First-principles data

Compound & Space group & Method & Heat of formation [eV/atom] \\
\hline
NdMg$_{12}$ & I4/mmm & r2SCAN & -0.06 \\
TiVC2 & R-3m & LDA & -0.75 \\
SbAsS3 & Pnma & r²SCAN+rVV10 & -0.21 \\
Hf2MoPd & P4/mmm & r2SCAN & -0.45 \\